First-principles data

At the PBEsol on HSE06 geometries level, Cr replacing Al (CrAl) in aluminum nitride (charge -1, spin 2, about C3v symmetry, nucleus: Al with 4 N at 1.83 to 1.91 Å, 3.12 Å from the atom with the most spin, mean of 6 alike) shows a quadrupole coupling eQVzz/h of ²⁷Al of -4.76 MHz and a net spin on the atom (in its Voronoi cell) of 0.027 electrons.